DFT results

Within r2SCAN, an O atom (bonded to 1 Ga and 3 Zn; 2.77 Å from the defect) at an O vacancy holding one H (charge +1; as H on metal; the missing O was bonded to 1 In, 1 Ga and 1 Zn; nearest metals Ga at 1.5 Å, Zn at 2.4 Å, In at 3.3 Å, Zn at 3.4 Å and Zn at 3.4 Å) in low-density a-InGaZnO4 (ρ = 5.24 g/cm³) (remark: such values missed their lab check; a learned potential made the glass) is found to have a ¹⁷O QCC (C_Q) of -1.47 MHz and a η (EFG) of 0.54.

Within LAK on r²SCAN geometries, an O atom (bonded to 1 In and 3 Zn; 3.11 Å from the defect) at an O vacancy holding one H (charge +1; as H on metal; the missing O was bonded to 1 Ga and 3 Zn; nearest metals Zn at 1.8 Å, Zn at 1.9 Å, Zn at 2.3 Å, Ga at 2.8 Å and Zn at 3.3 Å) in amorphous In-Ga-Zn oxide (In:Ga:Zn = 1:3:6) (remark: such values missed their lab check; a learned potential made the glass) is found to have a ¹⁷O QCC (C_Q) of -2.72 MHz.